Calculated properties

bare RuAl(110), I atom (bonded to H, and to 2 Ru of the surface) of intact adsorbed HI, coverage 1.00 per nm²
functional: r2SCAN+rVV10
remark: at best metastable, as a reacted form is lower
I–H bond length: 1.68 Å
I–Ru(surf) bond length: 2.72 Å
height above the topmost non-hydrogen atom of the adsorbate-free surface: 2.4 Å